Calculated properties

- zincblende cadmium telluride (#216), Ru_{Cd}, net spin 4 μB at charge 0 and 3 μB at charge -1: r²SCAN + one-dimensional multiphonon theory with HSE06 coupling (remark: depends on where the coupling is taken; such values missed their lab check badly, and real capture can be far faster) direct MPE electron capture cross section at 300 K (initial charge 0) 3e-19 cm²
- rutile tin dioxide (#136), Mg_{Sn}, net spin 2 μB at charge 0 and 1 μB at charge -1: HISS + one-dimensional multiphonon theory with HSE06 coupling (remark: from an extrapolated curve; near or past the s-wave limit, so it only shows fast capture; such values missed their lab check badly, and real capture can be far faster) hole trapping cross-section at 300 K, direct multiphonon mechanism, trap charge -1 before capture 3.7e-13 cm²
- sapphire (alumina), Si_{Al}-H_{i} complex, net spin 1 μB at charge -1 and 0 μB at charge -2, in a metastable form at charge -2: DD-r²SCAN + one-dimensional multiphonon theory with HSE06 coupling (remark: such values missed their lab check badly, and real capture can be far faster) direct MPE electron capture cross section at 300 K (initial charge -1) 4.8e-16 cm²
- beta-gallium oxide (#12), C_{O}-V_{O} complex, on the O site with 3 Ga neighbours at a mean 1.91 Å and the O site with 4 Ga neighbours at a mean 2.01 Å, net spin 0 μB at charge 0 and 1 μB at charge -1: DD-r²SCAN + one-dimensional multiphonon theory with HSE06 coupling (remark: one charge is never the lowest (negative U); one vibration describes it poorly; from an extrapolated curve; such values missed their lab check badly, and real capture can be far faster) direct MPE electron capture cross section at 300 K (initial charge 0) 4.7e-19 cm²